DFT results

ScAgZnAl (F-43m) by PBEsol+SOC -> lowest optical phonon frequency at Γ (imaginary shown as negative) 121.0 1/cm
Ga3AlN4 (I-42m), -4.5% uniaxial strain along [001], other dimensions held by r2SCAN meta-GGA (remark: without LO-TO splitting) -> highest optical phonon frequency at Γ 762 1/cm